Mobile electrons in γ-molybdenum monocarbide (space group P-6m2) was studied in r2SCAN+SOC (remark: The undoped crystal's own electrons and holes change the coefficient by 10 μV/K or more up to 10²¹ per cm³ at 300 K, up to 10²¹ at 600 K and up to 10²¹ at 900 K, and the second set's often at heavier doping and lower temperature too. Those values, of which some even have their sign reversed, hang on the overlap, and on giving electrons and holes the same relaxation time. r2SCAN can close a real gap. HSE06 gives these bands no gap), where its Seebeck coefficient at 300 K and a carrier concentration of 1e+18 cm⁻³ equals 6 μV K⁻¹, its Seebeck coefficient at 300 K and a carrier concentration of 1e+19 cm⁻³ equals 6 μV K⁻¹, its Seebeck coefficient at 300 K and a carrier concentration of 1e+20 cm⁻³ equals 6 μV K⁻¹ and its Seebeck coefficient at 300 K and a carrier concentration of 1e+21 cm⁻³ equals 5 μV K⁻¹.

Positive charge carriers (holes) in alpha-gallium phosphate was studied in HSE06+SOC (remark: The holes are so heavy that they may hop rather than move in bands, which the calculation assumes), where its Seebeck coefficient at 300 K and a carrier concentration of 1e+18 cm⁻³ equals 831 μV K⁻¹, its Seebeck coefficient at 300 K and a carrier concentration of 1e+19 cm⁻³ equals 633 μV K⁻¹, its Seebeck coefficient at 300 K and a carrier concentration of 1e+20 cm⁻³ equals 434 μV K⁻¹ and its Seebeck coefficient at 300 K and a carrier concentration of 1e+21 cm⁻³ equals 233 μV K⁻¹.

Mobile electrons in Sr2WO5 (space group C2/c) was studied in r2SCAN+SOC, where its Seebeck coefficient at 300 K and a carrier concentration of 1e+18 cm⁻³ equals -512 μV K⁻¹, its Seebeck coefficient at 300 K and a carrier concentration of 1e+19 cm⁻³ equals -317 μV K⁻¹, its Seebeck coefficient at 300 K and a carrier concentration of 1e+20 cm⁻³ equals -143 μV K⁻¹ and its Seebeck coefficient at 300 K and a carrier concentration of 1e+21 cm⁻³ equals -72 μV K⁻¹.

Within r2SCAN+SOC, mobile electrons in t-sodium thiophosphate is found to have a Seebeck coefficient at 300 K and a carrier concentration of 1e+18 cm⁻³ of -434 μV K⁻¹, a Seebeck coefficient at 300 K and a carrier concentration of 1e+19 cm⁻³ of -241 μV K⁻¹, a Seebeck coefficient at 300 K and a carrier concentration of 1e+20 cm⁻³ of -85 μV K⁻¹ and a Seebeck coefficient at 300 K and a carrier concentration of 1e+21 cm⁻³ of -23 μV K⁻¹.

Positive charge carriers (holes) in PrPdP (space group P6_3/mmc) was studied in hybrid DFT (HSE06), where its Seebeck coefficient at 300 K and a carrier concentration of 1e+18 cm⁻³ equals -8 μV K⁻¹, its Seebeck coefficient at 300 K and a carrier concentration of 1e+19 cm⁻³ equals -8 μV K⁻¹, its Seebeck coefficient at 300 K and a carrier concentration of 1e+20 cm⁻³ equals -7 μV K⁻¹ and its Seebeck coefficient at 300 K and a carrier concentration of 1e+21 cm⁻³ equals -3 μV K⁻¹.

Within r2SCAN+SOC, electrons in high-temperature clinoenstatite (MgSiO3) (space group C2/c) is found to have a Seebeck coefficient at 300 K and a carrier concentration of 1e+18 cm⁻³ of -389 μV K⁻¹, a Seebeck coefficient at 300 K and a carrier concentration of 1e+19 cm⁻³ of -200 μV K⁻¹ and a Seebeck coefficient at 300 K and a carrier concentration of 1e+20 cm⁻³ of -61 μV K⁻¹.

Mobile electrons in Zn3In2S6 (space group P3m1) was studied in HSE06+SOC, where its Seebeck coefficient at 300 K and a carrier concentration of 1e+18 cm⁻³ equals -297 μV K⁻¹, its Seebeck coefficient at 300 K and a carrier concentration of 1e+19 cm⁻³ equals -125 μV K⁻¹ and its Seebeck coefficient at 300 K and a carrier concentration of 1e+20 cm⁻³ equals -31 μV K⁻¹.

Within r2SCAN+SOC, electrons in Hg2CdS3 (space group Cmc21) (remark: The undoped crystal's own electrons and holes change the coefficient by 10 μV/K or more up to 10¹⁸ per cm³ at 900 K, and the second set's often at heavier doping and lower temperature too. Those values hang on the gap, and on giving electrons and holes the same relaxation time. r2SCAN usually makes a gap too narrow. HSE06 gives these bands a gap of 1.02 eV) is found to have a Seebeck coefficient at 300 K and a carrier concentration of 1e+18 cm⁻³ of -162 μV K⁻¹ and a Seebeck coefficient at 300 K and a carrier concentration of 1e+19 cm⁻³ of -54 μV K⁻¹.

Positive charge carriers (holes) in Ca3GaAs3 (space group Pnma) was studied in r2SCAN+SOC (remark: The undoped crystal's own electrons and holes change the coefficient by 10 μV/K or more up to 10¹⁹ per cm³ at 900 K, and the second set's often at heavier doping and lower temperature too. Those values hang on the gap, and on giving electrons and holes the same relaxation time. r2SCAN usually makes a gap too narrow. HSE06 gives these bands a gap of 0.95 eV), where its Seebeck coefficient at 300 K and a carrier concentration of 1e+18 cm⁻³ equals 381 μV K⁻¹, its Seebeck coefficient at 300 K and a carrier concentration of 1e+19 cm⁻³ equals 198 μV K⁻¹, its Seebeck coefficient at 300 K and a carrier concentration of 1e+20 cm⁻³ equals 85 μV K⁻¹ and its Seebeck coefficient at 300 K and a carrier concentration of 1e+21 cm⁻³ equals 13 μV K⁻¹.

Holes in Ga2Te2Se (space group Cc) was studied in HSE06+SOC, where its Seebeck coefficient at 300 K and a carrier concentration of 1e+18 cm⁻³ equals 399 μV K⁻¹, its Seebeck coefficient at 300 K and a carrier concentration of 1e+19 cm⁻³ equals 216 μV K⁻¹, its Seebeck coefficient at 300 K and a carrier concentration of 1e+20 cm⁻³ equals 98 μV K⁻¹ and its Seebeck coefficient at 300 K and a carrier concentration of 1e+21 cm⁻³ equals 36 μV K⁻¹.

Holes in Pt5InP (space group P4/mmm) was studied in HSE06+SOC, where its Seebeck coefficient at 300 K and a carrier concentration of 1e+18 cm⁻³ equals -1 μV K⁻¹, its Seebeck coefficient at 300 K and a carrier concentration of 1e+19 cm⁻³ equals -1 μV K⁻¹, its Seebeck coefficient at 300 K and a carrier concentration of 1e+20 cm⁻³ equals -1 μV K⁻¹ and its Seebeck coefficient at 300 K and a carrier concentration of 1e+21 cm⁻³ equals 3 μV K⁻¹.

Within HSE06+SOC, positive charge carriers (holes) in CaGa2SnO6 (space group R-3) is found to have a Seebeck coefficient at 300 K and a carrier concentration of 1e+18 cm⁻³ of 817 μV K⁻¹, a Seebeck coefficient at 300 K and a carrier concentration of 1e+19 cm⁻³ of 619 μV K⁻¹, a Seebeck coefficient at 300 K and a carrier concentration of 1e+20 cm⁻³ of 421 μV K⁻¹ and a Seebeck coefficient at 300 K and a carrier concentration of 1e+21 cm⁻³ of 226 μV K⁻¹.

Within r2SCAN+SOC, electrons in PrPt2 (space group Fd-3m) (remark: The undoped crystal's own electrons and holes change the coefficient by 10 μV/K or more up to 10²¹ per cm³ at 300 K, up to 10²¹ at 600 K and up to 10²¹ at 900 K, and the second set's often at heavier doping and lower temperature too. Those values, of which some even have their sign reversed, hang on the overlap, and on giving electrons and holes the same relaxation time) is found to have a Seebeck coefficient at 300 K and a carrier concentration of 1e+18 cm⁻³ of 20 μV K⁻¹, a Seebeck coefficient at 300 K and a carrier concentration of 1e+19 cm⁻³ of 20 μV K⁻¹, a Seebeck coefficient at 300 K and a carrier concentration of 1e+20 cm⁻³ of 21 μV K⁻¹ and a Seebeck coefficient at 300 K and a carrier concentration of 1e+21 cm⁻³ of 18 μV K⁻¹.

Positive charge carriers (holes) in Ni2Sc2O7 (space group Fd-3m) was studied in r2SCAN+U+SOC (remark: The undoped crystal's own electrons and holes change the coefficient by 10 μV/K or more up to 10¹⁹ per cm³ at 900 K, and the second set's often at heavier doping and lower temperature too. Those values hang on the gap, and on giving electrons and holes the same relaxation time. HSE06 gives these bands a gap of 1.99 eV), where its Seebeck coefficient at 300 K and a carrier concentration of 1e+18 cm⁻³ equals 685 μV K⁻¹, its Seebeck coefficient at 300 K and a carrier concentration of 1e+19 cm⁻³ equals 487 μV K⁻¹, its Seebeck coefficient at 300 K and a carrier concentration of 1e+20 cm⁻³ equals 292 μV K⁻¹ and its Seebeck coefficient at 300 K and a carrier concentration of 1e+21 cm⁻³ equals 119 μV K⁻¹.

Positive charge carriers (holes) in SrTeSe2 (space group Pm) was studied in HSE06+SOC, where its Seebeck coefficient at 300 K and a carrier concentration of 1e+18 cm⁻³ equals 428 μV K⁻¹, its Seebeck coefficient at 300 K and a carrier concentration of 1e+19 cm⁻³ equals 236 μV K⁻¹, its Seebeck coefficient at 300 K and a carrier concentration of 1e+20 cm⁻³ equals 97 μV K⁻¹ and its Seebeck coefficient at 300 K and a carrier concentration of 1e+21 cm⁻³ equals 33 μV K⁻¹.

Within HSE06+SOC, positive charge carriers (holes) in Ba2TeO5 (space group C2/c) (remark: The holes are so heavy that they may hop rather than move in bands, which the calculation assumes) is found to have a Seebeck coefficient at 300 K and a carrier concentration of 1e+18 cm⁻³ of 752 μV K⁻¹, a Seebeck coefficient at 300 K and a carrier concentration of 1e+19 cm⁻³ of 554 μV K⁻¹, a Seebeck coefficient at 300 K and a carrier concentration of 1e+20 cm⁻³ of 358 μV K⁻¹ and a Seebeck coefficient at 300 K and a carrier concentration of 1e+21 cm⁻³ of 177 μV K⁻¹.

Mobile electrons in Li4Ca(BO3)2 (space group Pnnm) was studied in HSE06+SOC, where its Seebeck coefficient at 300 K and a carrier concentration of 1e+18 cm⁻³ equals -437 μV K⁻¹, its Seebeck coefficient at 300 K and a carrier concentration of 1e+19 cm⁻³ equals -244 μV K⁻¹ and its Seebeck coefficient at 300 K and a carrier concentration of 1e+20 cm⁻³ equals -86 μV K⁻¹.

Mobile electrons in BiAl2Se4 (space group P4/nnc) was studied in r2SCAN+SOC, where its Seebeck coefficient at 300 K and a carrier concentration of 1e+18 cm⁻³ equals -664 μV K⁻¹, its Seebeck coefficient at 300 K and a carrier concentration of 1e+19 cm⁻³ equals -466 μV K⁻¹, its Seebeck coefficient at 300 K and a carrier concentration of 1e+20 cm⁻³ equals -266 μV K⁻¹ and its Seebeck coefficient at 300 K and a carrier concentration of 1e+21 cm⁻³ equals -63 μV K⁻¹.

Within r2SCAN+SOC, mobile electrons in indium(I) chloride (InCl) (space group Cmcm) is found to have a Seebeck coefficient at 300 K and a carrier concentration of 1e+18 cm⁻³ of -463 μV K⁻¹, a Seebeck coefficient at 300 K and a carrier concentration of 1e+19 cm⁻³ of -272 μV K⁻¹, a Seebeck coefficient at 300 K and a carrier concentration of 1e+20 cm⁻³ of -112 μV K⁻¹ and a Seebeck coefficient at 300 K and a carrier concentration of 1e+21 cm⁻³ of -30 μV K⁻¹.

Within HSE06+SOC, mobile electrons in CuS2F (space group C222_1) is found to have a Seebeck coefficient at 300 K and a carrier concentration of 1e+18 cm⁻³ of -2 μV K⁻¹, a Seebeck coefficient at 300 K and a carrier concentration of 1e+19 cm⁻³ of -2 μV K⁻¹, a Seebeck coefficient at 300 K and a carrier concentration of 1e+20 cm⁻³ of -3 μV K⁻¹ and a Seebeck coefficient at 300 K and a carrier concentration of 1e+21 cm⁻³ of -10 μV K⁻¹.

Mobile electrons in ZnInAsSe (space group R3m) was studied in r2SCAN+SOC (remark: The undoped crystal's own electrons and holes change the coefficient by 10 μV/K or more up to 10¹⁸ per cm³ at 900 K, and the second set's often at heavier doping and lower temperature too. Those values hang on the gap, and on giving electrons and holes the same relaxation time. r2SCAN usually makes a gap too narrow. HSE06 gives these bands a gap of 0.90 eV), where its Seebeck coefficient at 300 K and a carrier concentration of 1e+18 cm⁻³ equals -167 μV K⁻¹ and its Seebeck coefficient at 300 K and a carrier concentration of 1e+19 cm⁻³ equals -54 μV K⁻¹.

Within r2SCAN+SOC, mobile electrons in Ba2Ag2SbP (space group P-6m2) (remark: The undoped crystal's own electrons and holes change the coefficient by 10 μV/K or more up to 10¹⁸ per cm³ at 300 K, up to 10²⁰ at 600 K and up to 10²⁰ at 900 K, and the second set's often at heavier doping and lower temperature too. Those values, of which some even have their sign reversed, hang on the gap, and on giving electrons and holes the same relaxation time. r2SCAN usually makes a gap too narrow. HSE06 gives these bands a gap of 0.38 eV) is found to have a Seebeck coefficient at 300 K and a carrier concentration of 1e+18 cm⁻³ of -169 μV K⁻¹, a Seebeck coefficient at 300 K and a carrier concentration of 1e+19 cm⁻³ of -308 μV K⁻¹, a Seebeck coefficient at 300 K and a carrier concentration of 1e+20 cm⁻³ of -144 μV K⁻¹ and a Seebeck coefficient at 300 K and a carrier concentration of 1e+21 cm⁻³ of -60 μV K⁻¹.

Within r2SCAN+SOC, mobile electrons in BaSn2O2(OH)2 (space group P2_1/m) is found to have a Seebeck coefficient at 300 K and a carrier concentration of 1e+18 cm⁻³ of -530 μV K⁻¹, a Seebeck coefficient at 300 K and a carrier concentration of 1e+19 cm⁻³ of -334 μV K⁻¹, a Seebeck coefficient at 300 K and a carrier concentration of 1e+20 cm⁻³ of -154 μV K⁻¹ and a Seebeck coefficient at 300 K and a carrier concentration of 1e+21 cm⁻³ of -47 μV K⁻¹.

Electrons in Sr3Sc4O9 (space group R3) was studied in HSE06+SOC, where its Seebeck coefficient at 300 K and a carrier concentration of 1e+18 cm⁻³ equals -459 μV K⁻¹, its Seebeck coefficient at 300 K and a carrier concentration of 1e+19 cm⁻³ equals -266 μV K⁻¹, its Seebeck coefficient at 300 K and a carrier concentration of 1e+20 cm⁻³ equals -122 μV K⁻¹ and its Seebeck coefficient at 300 K and a carrier concentration of 1e+21 cm⁻³ equals -83 μV K⁻¹.